First-principles data

At the PBEsol ΔSCF on r²SCAN+rVV10 geometries level, a surface Ta atom (bonded to 5 N, and to Si of the adsorbate; 0.6 Å below the adsorbate-free surface's top heavy atom) beside reacted SiH2I2 (split into H2ISi (on Ta) and I (on Ta)) on clean cubic TaN(100) in a distorted geometry (surface concentration Γ = 0.65 nm⁻²) (remark: its lab check passed, but had no case like this; the thin slab distorts; the surface is metastable, as it has a lower form; the slab is probably too thin, so it may be 0.4 eV off; its calibration, in a metal, may not carry over; other products may be lower) shows a core-level Ta 4f7/2 binding energy (from the Fermi level, calibrated to one measured line) of 23.56 eV.